Calculated properties

MoPt2 (Cmmm); PBEsol+DMFT; computed energy band gap: 0.0 eV
PtIn$_{5}$ (#140); HISS; computed energy band gap: 0.0 eV
tricalcium dinitride (Ca$_{3}$N$_{2}$) (#164); MVS; computed energy band gap: 2.3 eV; vs lab value: Ca3N2 (α, anti-bixbyite, Ia-3): band gap = 1.55 eV
Ti$_{5}$Sb$_{3}$ (1 0 1) (#140), 12.0-Å-thick slab; HSE06; computed energy band gap: 0.0 eV
AuCu$_{2}$ (#141); HSE06; computed energy band gap: 0.0 eV
Sr$_{3}$In$_{2}$P$_{4}$ (0 0 1) (#58), 4.3-Å-thick slab; TASK; computed energy band gap: 2.0 eV
ordered PdGe$_{0.5}$Si$_{0.5}$ (1 0 0) (#4), 9.8-Å-thick slab; BLYP; computed energy band gap: 0.0 eV
SrLaCuSe3 (P21/m); HSE06; computed energy band gap: 1.5 eV
half-Heusler MgPdSb (1 1 0), 11.1-Å-thick slab; HISS; computed energy band gap: 0.0 eV
Au$_{5}$Ag$_{4}$Zn (1 1 0) (#123), 8.1-Å-thick slab; HSE06; computed energy band gap: 0.0 eV
RuPt$_{5}$ (#123); vdW-DF-C09; computed energy band gap: 0.0 eV
SrFeCoSi2, (100) film, about 12 Å thick, with Ba for the outermost Sr; PBEsol; computed energy band gap: 0.0 eV
Rb$_{2}$TcBr$_{2}$I$_{4}$ (1 1 0) (#12), 12.3-Å-thick slab; r²SCAN+D3(BJ); computed energy band gap: 0.0 eV
Ca$_{2}$CdSbBi (1 0 0) (#36), 9.3-Å-thick slab; HSE06; computed energy band gap: 0.7 eV
TiNb2Cu12 (I4/m); HSE06; computed energy band gap: 0.0 eV
NaAlSe$_{2}$ (#15); HSE06; computed energy band gap: 3.6 eV
Nb$_{3}$VGa$_{2}$C$_{2}$ (11$\bar{2}$0) (#156), 7.7-Å-thick slab; LDA; computed energy band gap: 0.0 eV
Cs$_{2}$CuAuCl$_{6}$ (#139); HSE06; computed energy band gap: 1.6 eV
RbK2OsO4 (No. 119), (100) surface plane, 6.3 Å thin film; HSE06; computed energy band gap: 1.6 eV
Zr$_{4}$PtCu (#10); PBEsol; computed energy band gap: 0.0 eV
Y4SnC2Bi (P-6m2), (11-20) surface, 7.2 Å film; r²SCAN+D3(BJ)-ATM; computed energy band gap: 0.0 eV
La$_{8}$Ag$_{2}$Al (1 1 0) (#12), 14.8-Å-thick slab; HSE06; computed energy band gap: 0.0 eV
Cd$_{5}$S$_{2}$SeTe$_{2}$ (0 1 0) (#8), 8.7-Å-thick slab; LDA; computed energy band gap: 1.4 eV
TaIrCu2Ni2 (Imm2); WC; computed energy band gap: 0.0 eV
SrCd$_{2}$ (1 1 0) (#74), 4.3-Å-thick slab; SOGGA; computed energy band gap: 0.0 eV
Mo2Ru4CuAl (R-3m); BEEF-vdW; computed energy band gap: 0.0 eV
Y$_{3}$Rh$_{2}$NiIn$_{3}$ (10$\bar{1}$0) (#189), 6.4-Å-thick slab; HISS; computed energy band gap: 0.0 eV
Zn$_{3}$Cd$_{3}$Sn$_{5}$GeAs$_{12}$ (#1); CAM-B3LYP; computed energy band gap: 2.6 eV
NaAgBi2W4O16 (Cm); SCAN+rVV10; computed energy band gap: 2.9 eV
Ru$_{3}$ZnSi$_{2}$ (1 0 1) (#123), 11.1-Å-thick slab; HSE06; computed energy band gap: 0.0 eV
Y$_{4}$HfRh$_{5}$ (#123); HSE06; computed energy band gap: 0.0 eV
Mg$_{4}$NiAu$_{2}$ (#166); HSEsol; computed energy band gap: 0.0 eV